Formula  Symmetry  Theory  Electrons per atom (filled shells, La 5d)  Band centre from the Fermi level (filled shells, La 5d) [eV]  Electrons per atom (filled shells, La 4f)  Band centre from the Fermi level (filled shells, La 4f) [eV]  Electrons per atom (filled shells, Ge 4s)  Band centre from the Fermi level (filled shells, Ge 4s) [eV]
Ge1 La1 Li1  P-62m  r2SCAN meta-GGA  2.1  -1.70  0.2  -0.95  1.4  -7.49